First-principles data

intermetallic ZrAgAl(112̄0) slab in #187, 11.2 Å film by SevenNet-0 (machine-learned potential) → surface energy σ 1.34 J/m²
CsZnAs in C2/m, (010) surface, 10.4 Å film by r2SCAN+SOC (remark: doubtful: it includes the strain energy of another functional's geometry) → surface energy σ 0.47 J/m²
intermetallic HfFeRhAl(110) slab in #216, 8.6 Å film by DFT-PBEsol → surface energy σ 2.41 J/m²
vanadium aluminum fluoride VAlF₅ in #71, (001) facet, 7.6 Å film by CHGNet 0.3.0 (machine-learned potential) → surface energy σ 0.75 J/m²
intermetallic Sr₅Ga₂(001) slab in #15, 8.1 Å film by r2SCAN+SOC (remark: doubtful: it includes the strain energy of another functional's geometry) → surface energy σ 0.57 J/m²
niobium vanadium antimonide NbVSb₄ in #8, (010) facet, 3.6 Å film by HISS (remark: doubtful: it includes the strain energy of another functional's geometry) → surface energy σ 0.75 J/m²
SrCuSeF(100) slab in #129, 8.0 Å film by DFT (LDA) (remark: doubtful: it includes the strain energy of another functional's geometry) → surface energy σ 0.66 J/m²
Ga3Al2NP4 in Cm, (010) surface, 5.6 Å film by HISS (remark: doubtful: it includes the strain energy of another functional's geometry) → surface energy σ 1.01 J/m²
Cu₂NiAsS₄(100) slab in #121, 7.8 Å film by vdW-DF-C09 (remark: doubtful: it includes the strain energy of another functional's geometry) → surface energy σ 0.78 J/m²
ZrTiPt2Si2 in R3m, (11-20) surface, 6.3 Å film by DFT-PBEsol → surface energy σ 2.21 J/m²
Rb₂HOCl(010) slab in #11, 4.4 Å film by hybrid DFT (HSE06) → surface energy σ 0.21 J/m²
cesium palladium hydride Cs₂PdH₂ in #58, (001) facet, 10.8 Å film by PET-OMat-S+D3(BJ) (machine-learned potential) → surface energy σ 0.25 J/m²
rubidium tungsten chloride RbWCl₆ in #166, (112̄0) facet, 4.7 Å film by DFT-PBEsol → surface energy σ 0.04 J/m²
magnesium rhodium silicide MgRh₂Si in #225, (110) facet, 4.2 Å film by hybrid DFT (HSE06) (remark: doubtful: it includes the strain energy of another functional's geometry) → surface energy σ 1.52 J/m²
intermetallic Ti₅Ru₃(110) slab in #123, 10.8 Å film by DFT-PBEsol → surface energy σ 2.46 J/m²
yttrium scandium aluminum nitride Y₂Sc₂AlN₅ in #12, (100) facet, 9.4 Å film by DFT-PBEsol → surface energy σ 2.92 J/m²
titanium ruthenium silicide TiRuSi in #62, (100) facet, 12.1 Å film by DFT-PBEsol → surface energy σ 2.78 J/m²
Sc₂SbSe(112̄0) slab in #187, 7.9 Å film by DFT-PBEsol → surface energy σ 1.00 J/m²
lead tin sulfide Pb₂SnS₃ in #71, (001) facet, 18.6 Å film by PET-MAD-S 1.6 (machine-learned potential) → surface energy σ 0.39 J/m²
intermetallic HfIr₅Al₄(110) slab in #123, 6.3 Å film by hybrid DFT (HSE06) (remark: doubtful: it includes the strain energy of another functional's geometry) → surface energy σ 2.52 J/m²
hafnium nickel germanide Hf₂NiGe₂ in #12, (010) facet, 7.8 Å film by SG4 (remark: doubtful: it includes the strain energy of another functional's geometry) → surface energy σ 2.36 J/m²
intermetallic Ca₆AuAg(100) slab in #139, 10.4 Å film by DFT (r2SCAN) → surface energy σ 0.55 J/m²
intermetallic Ti₂MoAl(110) slab in #123, 13.7 Å film by hybrid DFT (HSE06) (remark: doubtful: it includes the strain energy of another functional's geometry) → surface energy σ 2.38 J/m²
intermetallic Au₆CuIn₂(001) slab in #136, 4.0 Å film by DFT-PBEsol → surface energy σ 1.03 J/m²